- free-standing slab model of the anatase (I41/amd) TiO2 (101) surface containing 6 cation layers, 2×1 cell, bare, 1 Y_Ti + 1 H_i per 39 Å² cell, dopants in the middle layers: one-shot HSE06 on r²SCAN+rVV10 orbitals and geometries (remark: not checked against measurements) solution energy (taking up bixbyite Y2O3 and H2O and giving off rutile TiO2) 0.710 eV per Y
- free-standing (-111) slab of monoclinic (P21/c) Hf0.5Zr0.5O2 with 6 cation layers, Hf and Zr in alternate planes, with 2 H2O taken up on each face, doped with 2 Y for Hf and 1 O vacancy per 44 Å² cell, dopants in the second cation layer at the face with the higher vacuum level before doping: one-shot HSE06 on r²SCAN+rVV10 orbitals and geometries (remark: not checked against measurements) dissolution energy of bixbyite Y2O3 with displaced host cations forming monoclinic HfO2 0.542 eV per Y